Q: What does EAM (force field) give for Ta3W2Mo in Cmmm (+0.5% biaxial strain parallel to (100))?
A: The elastic strain energy is 0.987 meV atom⁻¹ and the mean biaxial stress (tension positive) is 1.895 GPa.

Q: What does PET-OMat-S (machine-learned potential) give for MoRh in P4/mmm (-2.4% biaxial strain parallel to (001))?
A: The elastic strain energy is 25.38 meV atom⁻¹ and the mean biaxial stress (tension positive) is -11.74 GPa.

Q: What does PBEsol give for In3GaAs2Sb2 in Fmm2 (under biaxial strain of +1.5% in the (001) plane, other dimensions fixed)?
A: The elastic strain energy is 3.892 meV atom⁻¹ and the mean biaxial stress (tension positive) is 1.615 GPa.

Q: What does Stillinger-Weber (force field) give for HgZn4Te5 in R3m (uniaxial ε_[0001] = +2%, ε⊥ = 0)?
A: The elastic strain energy is 2.816 meV atom⁻¹ and the uniaxial stress σ (positive in tension) is 1.547 GPa.

Q: What does MACE-MPA-0 (machine-learned potential) give for Fe2TeSeS2 in Pm (under biaxial strain of +3% in the (100) plane, other dimensions fixed)?
A: The elastic strain energy is 17.85 meV atom⁻¹ and the mean biaxial stress (tension positive) is 5.364 GPa.

Q: What does EAM (force field) give for Fe2Pd2Ni5 in C2/m (-1.5% biaxial strain parallel to (010))?
A: The elastic strain energy is 2.322 meV atom⁻¹ and the mean biaxial stress (tension positive) is -2.164 GPa.

Task: estimate the rVV10 result for C3H5N9 in P-1 (-2% biaxial strain in the (001) plane).
Answer: elastic strain energy 1.351 meV atom⁻¹ and mean biaxial stress (tension positive) -1.167 GPa

Q: What does rigid-ion Morse (force field) give for Mg2ZnO3 in I4/mmm (-1% biaxial strain parallel to (100))?
A: The elastic strain energy is 2.141 meV atom⁻¹ and the mean biaxial stress (tension positive) is -3.687 GPa.

Task: estimate the SG4 result for kesterite-type CZTS (-3.6% [110] uniaxial strain).
Answer: elastic strain energy 6.755 meV atom⁻¹ and uniaxial stress σ (positive in tension) -2.980 GPa

Q: What does r²SCAN give for inverse perovskite Ti3AlN (+1.2% [001] uniaxial strain) (remark: doubtful)?
A: The elastic strain energy is -0.845 meV atom⁻¹.

Q: What does r²SCAN give for In4P2BiSb in Pmm2 (-0.5% [100] uniaxial strain)?
A: The elastic strain energy is 0.177 meV atom⁻¹ and the uniaxial stress σ (positive in tension) is -0.352 GPa.

Task: estimate the PBEsol result for IrSbP in P2_1/c (-0.8% biaxial strain parallel to (001)).
Answer: elastic strain energy 2.881 meV atom⁻¹ and mean biaxial stress (tension positive) -3.128 GPa

Task: estimate the MACE-MPA-0 (machine-learned potential) result for Ca6HfS8 in Fm-3m (-1.5% [111] uniaxial strain).
Answer: elastic strain energy 1.234 meV atom⁻¹ and uniaxial stress σ (positive in tension) -1.069 GPa

Q: What does r²SCAN give for L10 CoPt (under biaxial strain of -2.25% in the (001) plane, other dimensions fixed) (remark: doubtful)?
A: The elastic strain energy is 25.52 meV atom⁻¹.

Q: What does r²SCAN give for CdSn5Te6 in C2/m (+2% biaxial strain parallel to (001))?
A: The elastic strain energy is 4.842 meV atom⁻¹ and the mean biaxial stress (tension positive) is 1.233 GPa.

Task: estimate the PET-OMAD-S (machine-learned potential) result for Sc2TiNbGe2 in P-4m2 (+1.5% biaxial strain parallel to (001)).
Answer: elastic strain energy 4.759 meV atom⁻¹ and mean biaxial stress (tension positive) 2.735 GPa

Q: What does r²SCAN give for SnSi7C2Ge6 in R3m (+0.8% biaxial strain parallel to (0001))?
A: The elastic strain energy is 1.572 meV atom⁻¹ and the mean biaxial stress (tension positive) is 1.711 GPa.

Q: What does PET-OMat-S (machine-learned potential) give for Au6InSn in Cmmm (strained +2.25% in shear between [100] and [010])?
A: The elastic strain energy is 0.458 meV atom⁻¹ and the shearing stress is 0.336 GPa.

Q: What does GFN1-xTB (tight binding) give for In6PAs5 in C222 (under biaxial strain of +3% in the (100) plane, other dimensions fixed)?
A: The elastic strain energy is 16.85 meV atom⁻¹ and the mean biaxial stress (tension positive) is 3.014 GPa.

Q: What does revTPSS give for In2GaAlN4 in Amm2 (-0.5% [100] uniaxial strain)?
A: The elastic strain energy is 0.271 meV atom⁻¹ and the uniaxial stress σ (positive in tension) is -0.984 GPa.

Q: What does vdW-DF-cx give for aluminum niobate (AlNbO4) in P2_12_12 (-1% biaxial strain parallel to (100))?
A: The elastic strain energy is 2.145 meV atom⁻¹ and the mean biaxial stress (tension positive) is -3.363 GPa.

Task: estimate the r²SCAN result for Ga4TaNb3O16 in C2 (-3.6% uniaxial strain along [001], other dimensions held).
Answer: elastic strain energy 15.96 meV atom⁻¹ and uniaxial stress σ (positive in tension) -13.28 GPa

Q: What does PET-OMat-S (machine-learned potential) give for Co5Al6 in Immm (uniaxial ε_[100] = +1.6%, ε⊥ = 0)?
A: The elastic strain energy is 2.990 meV atom⁻¹ and the uniaxial stress σ (positive in tension) is 4.695 GPa.

Q: What does HSE06 give for Fe3AlInSi3 in P-1 (+2% biaxial strain in the (001) plane) (remark: doubtful: two programs disagree under PBEsol)?
A: The elastic strain energy is 10.86 meV atom⁻¹.